First-principles data

compound	symmetry	system	method	remark	result
indium gallium telluride In2GaTe3	Immm	neutral antisite Te on the In sublattice, 30-atom cell	r²SCAN	-	average outward displacement of the defect's nearest neighbors 0.091 Å; largest displacement magnitude among host-lattice atoms 0.145 Å
manganese vanadium oxide MnVO4	Cmmm	neutral antisite Mn on the vanadium sublattice, 24-atom cell	PBEsol	-	average outward displacement of the defect's nearest neighbors 0.001 Å; largest displacement magnitude among host-lattice atoms 0.028 Å
ordered Mg0.5Zn0.5O	P-3m1	neutral missing O atom (next to 6 Zn), 48-atom cell	PBEsol	-	average outward displacement of the defect's nearest neighbors -0.077 Å; largest displacement magnitude among host-lattice atoms 0.080 Å
Tl2WCl6	Fm-3m	neutral W-on-Tl antisite, 36-atom cell	PBE	-	average outward displacement of the defect's nearest neighbors -0.345 Å; largest displacement magnitude among host-lattice atoms 0.355 Å
Ru-Pd-Zn-Pb compound RuPdZnPb	P4mm	neutral antisite Pd on the Zn sublattice, 32-atom cell	PBEsol	-	average outward displacement of the defect's nearest neighbors 0.018 Å; largest displacement magnitude among host-lattice atoms 0.165 Å
ordered Ta0.75Nb0.25C	Cmmm	neutral missing C atom (next to 1 Nb and 5 Ta), 32-atom cell	PBE	-	average outward displacement of the defect's nearest neighbors 0.076 Å; largest displacement magnitude among host-lattice atoms 0.100 Å
Ge2HfO8Si	Cmmm	neutral missing Ge atom, 24-atom cell	PBEsol	-	average outward displacement of the defect's nearest neighbors 0.152 Å; largest displacement magnitude among host-lattice atoms 0.764 Å
tungsten ruthenium iridium oxide WRu2IrO8	Cmmm	neutral missing O atom (next to 2 Ru and 1 W), 24-atom cell	PBEsol	-	average outward displacement of the defect's nearest neighbors -0.123 Å; largest displacement magnitude among host-lattice atoms 0.136 Å
ordered CuSe0.5Te0.5	Pmm2	neutral missing Se atom, 32-atom cell	r2SCAN+D3(BJ)	-	average outward displacement of the defect's nearest neighbors 0.139 Å; largest displacement magnitude among host-lattice atoms 0.683 Å
gamma-Nb5Si3	-	neutral missing Nb atom (15-fold site), 32-atom cell	PBE	doubtful: the result may have an error that comes from the set-up or the analysis	average outward displacement of the defect's nearest neighbors 0.003 Å
T2-Al2C2Mg	-	neutral antisite Mg on the Al sublattice, 30-atom cell	PBEsol	-	average outward displacement of the defect's nearest neighbors 0.102 Å; largest displacement magnitude among host-lattice atoms 0.109 Å
ordered In0.25Ga0.75P	R3m	neutral missing Ga atom (site 3 of 3), 32-atom cell	PBE	-	average outward displacement of the defect's nearest neighbors -0.056 Å; largest displacement magnitude among host-lattice atoms 0.091 Å
B4 MgO	-	neutral missing Mg atom, 36-atom cell	r²SCAN	-	average outward displacement of the defect's nearest neighbors 0.213 Å; largest displacement magnitude among host-lattice atoms 0.255 Å
O24P6PbTi4	R-3	neutral missing Ti atom (site 2 of 2), 35-atom cell	PBEsol	-	average outward displacement of the defect's nearest neighbors 0.266 Å; largest displacement magnitude among host-lattice atoms 0.548 Å
ordered Ge0.25Si0.75O2	C2	neutral missing Si atom (site 1 of 2), 24-atom cell	PBEsol	-	average outward displacement of the defect's nearest neighbors -0.243 Å; largest displacement magnitude among host-lattice atoms 0.908 Å
ordered Sc0.8In0.2N	R-3m	neutral missing N atom (site 1 of 3), 30-atom cell	r²SCAN	-	average outward displacement of the defect's nearest neighbors 0.097 Å; largest displacement magnitude among host-lattice atoms 0.099 Å
ordered ZnS0.2Se0.8	Cm	neutral missing Zn atom (site 5 of 5), 30-atom cell	PBE	-	average outward displacement of the defect's nearest neighbors -0.124 Å; largest displacement magnitude among host-lattice atoms 0.132 Å
yttrium boride YB6	Pm-3m	neutral missing B atom, 28-atom cell	PBEsol	-	average outward displacement of the defect's nearest neighbors -0.081 Å; largest displacement magnitude among host-lattice atoms 0.105 Å
ordered In0.75Ga0.25Te0.25Se0.75	P3m1	neutral missing Ga atom, 32-atom cell	PBE+D3(BJ)	-	average outward displacement of the defect's nearest neighbors -0.544 Å; largest displacement magnitude among host-lattice atoms 1.013 Å
ordered In0.8Al0.2P0.8As0.2	Cm	neutral antisite Al on the In sublattice (site 3 of 4), 30-atom cell	PBEsol	-	average outward displacement of the defect's nearest neighbors -0.136 Å; largest displacement magnitude among host-lattice atoms 0.160 Å
Al2As2InSb	Imm2	neutral missing As atom (next to 2 Al and 2 In), 30-atom cell	r²SCAN	-	average outward displacement of the defect's nearest neighbors -0.370 Å; largest displacement magnitude among host-lattice atoms 0.905 Å
potassium palladium chloride K2PdCl4	P4/mmm	neutral missing Cl atom, 28-atom cell	r²SCAN	-	average outward displacement of the defect's nearest neighbors 0.105 Å; largest displacement magnitude among host-lattice atoms 0.233 Å
Cu-Au compound Cu3Au5	I4/mmm	neutral missing Cu atom (next to 10 Au and 2 Cu), 32-atom cell	PBEsol	-	average outward displacement of the defect's nearest neighbors -0.014 Å; largest displacement magnitude among host-lattice atoms 0.023 Å
Sc-Hf-Al compound ScHf3Al12	P4mm	neutral missing Hf atom (site 2 of 3), 32-atom cell	PBE	-	average outward displacement of the defect's nearest neighbors -0.030 Å; largest displacement magnitude among host-lattice atoms 0.159 Å
rubidium tin oxide Rb2Sn2O3	R-3m	neutral missing O atom, 28-atom cell	PBE	-	average outward displacement of the defect's nearest neighbors -0.251 Å; largest displacement magnitude among host-lattice atoms 0.252 Å
ordered ZrS0.5Se0.75Te0.75	P3m1	neutral missing Zr atom (site 1 of 4), 48-atom cell	r2SCAN+rVV10	-	average outward displacement of the defect's nearest neighbors 0.010 Å; largest displacement magnitude among host-lattice atoms 0.435 Å
C2SiTa	P63mc	neutral antisite Ta on the Si sublattice, 32-atom cell	PBE	-	average outward displacement of the defect's nearest neighbors 0.122 Å; largest displacement magnitude among host-lattice atoms 0.167 Å
CGeSi2	P3m1	neutral antisite Ge on the Si sublattice (3-fold site), 36-atom cell	PBE	-	average outward displacement of the defect's nearest neighbors 0.389 Å; largest displacement magnitude among host-lattice atoms 0.390 Å
S2Se2TaW	P3m1	neutral antisite S on the Se sublattice (next to 3 W), 24-atom cell	PBE+D3(BJ)	-	average outward displacement of the defect's nearest neighbors -0.025 Å; largest displacement magnitude among host-lattice atoms 0.025 Å
ordered Ba0.5Sr0.5Ga2Te4	C2	neutral missing Te atom (site 2 of 4), 28-atom cell	PBEsol	-	average outward displacement of the defect's nearest neighbors -0.281 Å; largest displacement magnitude among host-lattice atoms 0.410 Å
HfZr2CN2	P3m1	neutral N vacancy (next to 3 Hf and 3 Zr), 24-atom cell	PBE	-	average outward displacement of the defect's nearest neighbors 0.050 Å; largest displacement magnitude among host-lattice atoms 0.055 Å
ordered In0.5Ga0.25Al0.25N	I-4	neutral missing N atom, 32-atom cell	PBE	-	average outward displacement of the defect's nearest neighbors 0.018 Å; largest displacement magnitude among host-lattice atoms 0.240 Å